Calculated properties

CsCl-type RhIn in Pm-3m
functional: PBEsol+DMFT
max. long-lived d moment (PM state): 0.083 μB
largest unscreened (instantaneous) d-shell local moment: 1.143 μB
mass enhancement m*/m: 1.137

YScAlInN₄ in No. 10, neutral missing Sc atom (v_Sc), 32-atom supercell, elemental reference states
functional: rSCAN
remark: doubtful: it includes the strain energy of another functional's geometry
ΔEf: 9.17 eV

(101̄0) Sc₆RuP₂ surface in No. 189, 12.4-Å-thick slab
functional: MGGAC
workfunction: 2.88 eV

CrRu₂Sn in No. 166, substitutional Cd impurity at the Sn site (Cd_Sn), 1 out of 8
functional: PBEsol+DMFT
max. long-lived d moment (PM state): 2.629 μB
largest unscreened (instantaneous) d-shell local moment: 3.044 μB

Ir2Al8Ge in C2/m, (010) surface, 21.4 Å film
functional: SCAN+rVV10
workfunction: 4.49 eV

Mg₃CdSe₄ in No. 215, substitutional Cu impurity at the Cd site (Cu_Cd), 1 out of 8
functional: DFT-HSE06
theoretical largest eigenvalue gap in the neighborhood of the Fermi level: 1.912 eV
theoretical HOMO-LUMO energy gap ΔEHL: 1.043 eV
net magnetic moment of the simulation cell (spin only): 1 μB
maximum local spin moment: 0.505 μB

K₃NbO₈ in No. 121
functional: DFT-r2SCAN
theoretical largest eigenvalue gap in the neighborhood of the Fermi level: 3.297 eV
theoretical HOMO-LUMO energy gap ΔEHL: 3.297 eV

YPd8Ga4 in C2/m
functional: DFT-HSE06
electronic density of states near the Fermi level (within about 0.4 eV): 0.326 states/eV per atom

TaAlB in Cmcm, (100) surface, 6.6 Å film
functional: DFT-r2SCAN
workfunction: 4.55 eV

LaZrPd2Sb2, (11-20) film, about 9 Å thick (on the ordered crystal's own axes), with Lu for the outermost La
functional: DFT-PBEsol
workfunction: 4.19 eV

beta-Li3TaO4 in C2/c, Sn substituting for Ta, 1 in 4
functional: DFT-PBEsol
substitutional energy: 7.14 eV

IrAsTe, film, in (010) orientation,, approx. thickness 12 Å, Se instead of the outermost Te
functional: optB88-vdW
CBM depth below vacuum: 4.71 eV

rock-salt NpN, neutral missing Np atom (v_Np), cell size N_atoms = 32
functional: DFT-r2SCAN
remark: doubtful
net magnetic moment of the simulation cell (spin only): 48.89 μB

Cs₄CaF₅ in No. 87
functional: SevenNet-l3i5 (machine-learned potential)
E_form: -2.85 eV atom⁻¹

(101) CoGe₂ surface in No. 140, 5.6-Å-thick slab
functional: DFT-r2SCAN
workfunction: 4.68 eV

Al2C in P63/mmc
functional: DFT-HSE06
remark: doubtful: it includes the strain energy of another functional's geometry
E_form: -0.09 eV atom⁻¹

(110) CaSc₂Pt₃ surface in No. 123, 9.2-Å-thick slab
functional: MS-B86bl
workfunction: 3.22 eV

Ta₁₁W in No. 65
functional: DFT-PBEsol
Debye temperature derived from elastic moduli: 269.3 K

MgTiOs₂ in No. 65
functional: DFT-r2SCAN
bulk modulus B: 187 GPa

SrW₄O₁₂ in No. 229, neutral C interstitial (Cᵢ), cell size N_atoms = 34
functional: DFT-PBEsol
remark: doubtful: the cell's symmetry or starting geometry may have kept it from a lower structure
electronic density of states near the Fermi level (within about 0.4 eV): 0.351 states/eV per atom

SrAg3Al2 in P6/mmm, In substituting for Ag, 1 in 18
functional: DFT-HSE06
electronic density of states near the Fermi level (within about 0.4 eV): 0.373 states/eV per atom

NbRu₂Fe in No. 123
functional: mBEEF
net spin moment: 1.10 μ_B/atom

Zr4C3 in Cmmm
functional: DFT-r2SCAN
cell volume per atom: 14.9 A^3/atom

TiTaC2 in P-3m1
functional: MS-PBEl
electronic density of states near the Fermi level (within about 0.4 eV): 0.255 states/eV per atom